Simulation summary

* CsRb<sub>3</sub>Mg<sub>2</sub>Sn<sub>2</sub> (Pm, no. 6): r2SCAN electron mass (along b) 0.22 m_e, electron mass (at 9° from [10−1]) 0.34 m_e, electron mass (at 7° from [101]) 0.58 m_e